At the r2SCAN+rVV10 level, F-43m ScNiSb(110) on F-43m AlSb(110) shows an ideal work of separation (W_sep) of 2.03 J m-2, a shortest nearest-neighbour distance across the interface of 2.61 Å and an interface dipole Δ of -0.142 eV.
According to r2SCAN+rVV10 with HSE06 band edges, F-43m BAs(110) on P3221 SiO2(10-11), fit 2 has a barrier height for holes going from the film to the substrate of 3.72 eV and a barrier height for electrons going from the substrate to the film of -2.39 eV.
At the r2SCAN+rVV10 level, XeF3 (10-1) on top of Bi2Se3 (0001) shows an ideal work of separation (W_sep) of 0.168 J m-2, a shortest nearest-neighbour distance across the interface of 2.92 Å and an interface dipole Δ of 0.0332 eV.
According to r2SCAN+rVV10 with HSE06 band edges, the Mg2Si (110)/Ge (110) interface, fit 3 has a barrier height for holes going from the film to the substrate of -0.489 eV and a barrier height for electrons going from the substrate to the film of -0.622 eV.
According to r2SCAN+rVV10, Fm-3m HfC(100) on I-4 BAsO4(100) has a shortest nearest-neighbour distance across the interface of 2.08 Å and an interface dipole Δ of -1.58 eV.
According to r2SCAN meta-GGA, Fe3CoB4 in Pm, monoclinic has a V/N of 8 Å3/atom.
According to r2SCAN with HSE06 band edges, the Nb–ZnS (001) interface (remark: this method failed a lab check: a barrier's change between two contacts on one III–V crystal; this method failed a lab check: a barrier's change between two nitrides or other such compounds on Si or Ge) has an n-type SBH of 1.16 eV and a p-type SBH of 2.20 eV.
At the HSE06 with r2SCAN's spin-orbit shift level, SnO/arsenene bilayer shows a computed Eg(bottom layer) of 2.12 eV and a computed Eg(top layer) of 3.96 eV.
At the r2SCAN+rVV10 level, F-43m BP(110) on P63mc PbI2(0001) [4H polytype] shows an ideal work of separation (W_sep) of 0.196 J m-2, a shortest nearest-neighbour distance across the interface of 3.67 Å and an interface dipole Δ of 0.0994 eV.
According to r2SCAN+rVV10, Fm-3m TbAs(100) on Fm-3m LaN(100) has a shortest nearest-neighbour distance across the interface of 2.35 Å and an interface dipole Δ of 1.35 eV.
At the r2SCAN+rVV10 level, Ba2ZnN2 (101) on top of SnO2 (110) shows an ideal work of separation (W_sep) of 1.09 J m-2, a shortest nearest-neighbour distance across the interface of 2.51 Å and an interface dipole Δ of -4.24 eV.
According to r2SCAN+rVV10 with HSE06 band edges, a Ta (110) contact on ZnGa2O4 (110) (remark: this method failed a lab check: a barrier's change between two metals on one substrate) has an n-type SBH of 0.245 eV and a p-type SBH of 4.17 eV.